Simulation summary

compound, system, theory, remark, maximum O-O bond length within the adsorbate [Å]
O3(ads) on Ir(211) precovered with cyclopentadienyl (Cp) groups at 1.6 per nm², 1.82 nm² of surface per periodic cell, rev-vdW-DF2, "includes a transfer of charge that depends on the cell, and is probably overstated; an adsorbed state may be short-lived; only a state on top of the layer, and a chemisorbed one may have been missed; it may split as it lands", 1.32